First-principles data

We ran DD-PBE0 on interstitial H in amorphous In-Ga-Sn oxide (In:Ga:Sn = 4:1:1) (155-atom sample no. 6, Fermi level at the conduction band minimum, against ½H2) (remark: a learned potential made the glass; not checked against measurements; includes a lasting rearrangement of the glass) and found that its formation energy E_f at the most favorable site for OH with two neighboring trapped electrons at charge -1 is -0.40 eV.